Mg3MnO4(100) in I4/mmm, 6.4 Å thick layer by PBEsol (remark: not the ground state) -> surface formation energy 0.88 J m-2
FrAuSe(100) in Cmcm, 10.9 Å thick layer by r2SCAN+D4 -> surface formation energy 0.22 J m-2
Y3FeAg(010) in P2_1/m, 7.6 Å thick layer by vdW-DF2 (remark: doubtful: it includes the strain energy of another functional's geometry) -> surface formation energy 0.97 J m-2
Ru2CoNi(11-20) in P-6m2, 5.2 Å thick layer by PET-OMat-S (machine-learned potential) -> surface formation energy 2.66 J m-2
LaCo2P2 in P4/nmm, (100) surface, 8.0 Å film by PBEsol -> surface formation energy 1.42 J m-2
YRhPO(100) in P4/nmm, 5.9 Å thick layer by LDA (remark: doubtful: it includes the strain energy of another functional's geometry) -> surface formation energy 1.66 J m-2
ordered Hf0.75Ti0.25P(11-20) in P3m1, 3.6 Å thick layer by PBEsol -> surface formation energy 1.53 J m-2
Y2Se3(10-11) in R-3c, 11.7 Å thick layer by MACE-MPA-0 (machine-learned potential) -> surface formation energy 0.73 J m-2
MgAgP(110) in F-43m, 4.3 Å thick layer by PBEsol -> surface formation energy 0.74 J m-2
MnAl2Ge(001) in Cmcm, 11.8 Å thick layer by PET-OMat-S (machine-learned potential) -> surface formation energy 1.41 J m-2
Y2Sc2Ge2N(100) in I4/mmm, 4.3 Å thick layer by PBEsol -> surface formation energy 1.45 J m-2
HfS in I41md, (110) surface, 13.1 Å film by PBEsol -> surface formation energy 1.85 J m-2